Computed values

DFT (r2SCAN) predicts that IrAuGa (P4mm) has an atomic volume of 15.2 Å³ per atom.
DFT (r2SCAN) predicts that Co$_4$Sb$_2$Si (P6$_3$/mmc, no. 194) has a bulk modulus K of 143 GPa.
G0W0 with spin-orbit coupling predicts that AlCs$_3$O$_3$ (C2/m, no. 12) has a calculated bandgap of 5.10 eV.
DFT (r2SCAN) gives HfSn2O4 (P42/mbc) a ρ of 6.62 g/cc, an energy above the convex hull of competing phases of 79 meV per atom and a cohesive energy of 5.82 eV per atom.
vdW-DF3-opt2 gives Pb5Sn5Se9S (Pmc21) a ρ of 7.12 g/cc and an energy above the convex hull of competing phases of 23 meV per atom.
the study of a defect in DD-RSH-CAM (with r²SCAN+rVV10's lattice and size correction) gives a H$_\text{i}$ center in GeO$_3$Tl$_2$ (Cmc2$_1$, no. 36) a DD-RSH-CAM donor level of H$_i$ below the conduction band minimum of 0.33 eV, an E$_A$ − E$_{VBM}$ of the defect (DD-RSH-CAM) of 3.66 eV, a distance of the deepest charge transition level from the closer band edge, calculated with DD-RSH-CAM of 0.33 eV and a DD-RSH-CAM defect formation energy of the +1 hydrogen interstitial at the valence band edge (relative to gaseous H$_2$) of -2.12 eV.
DFT (r2SCAN) gives C$_5$MoScW$_2$Zr (Pmn2$_1$, no. 31) a ρ of 9.91 g/cc, an energy above the convex hull of competing phases of 20 meV per atom, a cohesive energy of 7.37 eV per atom and a density of states at the Fermi energy of 0.36 per eV per atom.
hybrid DFT (HSE06) gives hexagonal Bi2Ge2Te5 (P-3m1) a calculated bandgap of 0.98 eV.
DFT (r2SCAN) predicts that BaNbO$_6$SnTl (F$\bar{4}$3m, no. 216) has a calculated bandgap of 2.37 eV.
DFT (r2SCAN) predicts that PrErO3 (Pnma) has a ρ of 8.06 g/cc and an energy above the convex hull of competing phases of 13 meV per atom.
DFT-PBEsol gives TaVBC (Cmcm) a ρ of 10.54 g/cc, an energy above the convex hull of competing phases of 14 meV per atom and a density of states at the Fermi energy of 0.71 per eV per atom.
r²SCAN+rVV10 gives Ba$_{32}$Ga$_{12}$O (P1, no. 1) a modulus of rigidity of 9 GPa and a modulus of elasticity of 21 GPa.
DFT (r2SCAN) gives Ba$_4$S$_7$W$_3$ (Fm$\bar{3}$m, no. 225) a calculated bandgap of 1.09 eV.
DFT (r2SCAN) gives Al$_6$Cu$_7$O$_{14}$Tl (R$\bar{3}$, no. 148) a total magnetic moment per atom of 0.00 μ_B/atom.
DFT (r2SCAN) gives MgN$_2$W (P$\bar{6}$m2, no. 187) (elements: metals) a lowest E$_f$ (antisite pair) of 5.73 eV.
DFT (r2SCAN) predicts that the (10-11) surface of MnAuSe2 (P63/mmc) has an E$_{vac}$ − E$_F$ of 5.03 eV.
hybrid DFT (HSE06) predicts that sinhalite (AlBMgO$_4$) has a calculated E$_g$^dir of 6.49 eV.
HSE06+D3 gives Rb$_2$S$_4$Se (C2, no. 5) an atomic volume of 30.1 Å³ per atom.
DFT-PBEsol gives As$_2$C$_8$Ti$_9$ (P$\bar{3}$m1, no. 164) a total magnetic moment per atom of 0.00 μ_B/atom.
DFT (r2SCAN) predicts that As$_3$InO$_9$ (P$\bar{1}$, no. 2) has a bulk modulus K of 18 GPa.
r²SCAN+rVV10 predicts that tetragonal Bi$_2$Pd has a ρ of 11.79 g/cc, an energy above the convex hull of competing phases of 49 meV per atom, a cohesive energy of 3.35 eV per atom and a density of states at the Fermi energy of 0.42 per eV per atom. Measurements on it find a density of 11.87 g/cm³ (β, X-ray density).
DFT (r2SCAN) predicts that BaTb2Se4 (Pnma) has an E$_{form}$ of -2.31 eV per atom.
DFT (r2SCAN) predicts that C$_8$Hf$_3$Sc$_6$ (P$\bar{3}$1m, no. 162) has an E$_{form}$ of -0.69 eV per atom.
hybrid DFT (HSE06) predicts that CeSc6In9(BO3)16 (R-3) has a calculated bandgap of 3.08 eV.